Simulation summary

crystal  space group  functional  result
trigonal NbVGaC  P-3m1  DFT-r2SCAN  mean Bader basin volume (Nb) 13.4 Å³; mean Bader basin volume (V) 9.7 Å³; mean Bader basin volume (Ga) 18.7 Å³; mean Bader basin volume (C) 10.9 Å³
trigonal Hf2N  P-3m1  DFT-r2SCAN  mean Bader basin volume (Hf) 16.6 Å³; mean Bader basin volume (N) 12.0 Å³
tetragonal Y2RuSnC  P4/mmm  DFT-r2SCAN  mean Bader basin volume (Y) 15.2 Å³; mean Bader basin volume (Ru) 22.4 Å³; mean Bader basin volume (Sn) 32.9 Å³; mean Bader basin volume (C) 13.1 Å³
tetragonal Ba2RhBiN  P4/mmm  r2SCAN+rVV10  mean Bader basin volume (Ba) 27.0 Å³; mean Bader basin volume (Rh) 26.3 Å³; mean Bader basin volume (Bi) 43.4 Å³; mean Bader basin volume (N) 14.3 Å³
monoclinic CaAgAu  C2/m  DFT-r2SCAN  mean Bader basin volume (Ca) 14.4 Å³; mean Bader basin volume (Ag) 24.4 Å³; mean Bader basin volume (Au) 29.0 Å³
hexagonal Zr6RhSn2  P-62m  DFT-r2SCAN  mean Bader basin volume (Zr) 18.3 Å³; mean Bader basin volume (Rh) 26.6 Å³; mean Bader basin volume (Sn) 30.4 Å³
monoclinic La6Mg2Ag  C2/m  DFT-r2SCAN  mean Bader basin volume (La) 35.8 Å³; mean Bader basin volume (Mg) 20.4 Å³; mean Bader basin volume (Ag) 37.4 Å³
orthorhombic Sc4ZnSnO  Cmcm  DFT-r2SCAN  mean Bader basin volume (Sc) 12.6 Å³; mean Bader basin volume (Zn) 33.7 Å³; mean Bader basin volume (Sn) 39.4 Å³; mean Bader basin volume (O) 12.1 Å³
monoclinic Y3Cu4Si2  C2/m  DFT-r2SCAN  mean Bader basin volume (Y) 15.3 Å³; mean Bader basin volume (Cu) 18.5 Å³; mean Bader basin volume (Si) 23.0 Å³
monoclinic Nb6TeSe2  C2/m  r2SCAN+rVV10  mean Bader basin volume (Nb) 16.8 Å³; mean Bader basin volume (Te) 30.2 Å³; mean Bader basin volume (Se) 25.0 Å³
monoclinic C15H13FN2O  P21  r2SCAN+rVV10  mean Bader basin volume (C) 10.1 Å³; mean Bader basin volume (H) 6.0 Å³; mean Bader basin volume (O) 16.7 Å³; mean Bader basin volume (N) 15.2 Å³; mean Bader basin volume (F) 16.6 Å³
tetragonal La4SbTe3  I4/mmm  r2SCAN+rVV10  mean Bader basin volume (La) 24.7 Å³; mean Bader basin volume (Sb) 44.6 Å³; mean Bader basin volume (Te) 42.8 Å³
orthorhombic LaPd2Al4  Pnma  DFT-r2SCAN  mean Bader basin volume (La) 23.4 Å³; mean Bader basin volume (Pd) 31.0 Å³; mean Bader basin volume (Al) 11.6 Å³
monoclinic VMoSb4  Cm  DFT-r2SCAN  mean Bader basin volume (V) 11.9 Å³; mean Bader basin volume (Mo) 17.0 Å³; mean Bader basin volume (Sb) 24.9 Å³
monoclinic NiGeTe  P21/c  DFT-r2SCAN  mean Bader basin volume (Ni) 13.2 Å³; mean Bader basin volume (Ge) 17.8 Å³; mean Bader basin volume (Te) 26.1 Å³
hexagonal TiCo6As4  P-6m2  DFT-r2SCAN  mean Bader basin volume (Ti) 10.8 Å³; mean Bader basin volume (Co) 10.9 Å³; mean Bader basin volume (As) 15.6 Å³
triclinic BiClF8  P-1  r2SCAN+rVV10  mean Bader basin volume (Bi) 11.7 Å³; mean Bader basin volume (Cl) 14.0 Å³; mean Bader basin volume (F) 14.8 Å³
triclinic Co2Fe3Sn(PO4)6  P1  r2SCAN+U  mean Bader basin volume (Co) 10.2 Å³; mean Bader basin volume (Fe) 7.5 Å³; mean Bader basin volume (Sn) 9.5 Å³; mean Bader basin volume (P) 2.8 Å³; mean Bader basin volume (O) 15.1 Å³
rhombohedral Mn2Ti3Sn(PO4)6  R3  r2SCAN+U  mean Bader basin volume (Mn) 11.8 Å³; mean Bader basin volume (Ti) 7.6 Å³; mean Bader basin volume (Sn) 9.7 Å³; mean Bader basin volume (P) 2.8 Å³; mean Bader basin volume (O) 15.7 Å³
orthorhombic Ba5In4Po4S7  Imm2  r2SCAN+rVV10  mean Bader basin volume (Ba) 27.9 Å³; mean Bader basin volume (In) 21.9 Å³; mean Bader basin volume (Po) 46.6 Å³; mean Bader basin volume (S) 33.3 Å³
triclinic BaSbSe2F  P-1  r2SCAN+rVV10  mean Bader basin volume (Ba) 24.5 Å³; mean Bader basin volume (Sb) 27.8 Å³; mean Bader basin volume (Se) 34.3 Å³; mean Bader basin volume (F) 14.4 Å³
tetragonal SrRh2Si2  I4/mmm  DFT-r2SCAN  mean Bader basin volume (Sr) 17.2 Å³; mean Bader basin volume (Rh) 20.1 Å³; mean Bader basin volume (Si) 16.3 Å³
tetragonal ScMg4Pd15  P4/mmm  DFT-r2SCAN  mean Bader basin volume (Sc) 9.8 Å³; mean Bader basin volume (Mg) 5.4 Å³; mean Bader basin volume (Pd) 18.3 Å³
monoclinic Bi12NiO20  C2  r2SCAN+U  mean Bader basin volume (Bi) 19.7 Å³; mean Bader basin volume (Ni) 9.2 Å³; mean Bader basin volume (O) 14.1 Å³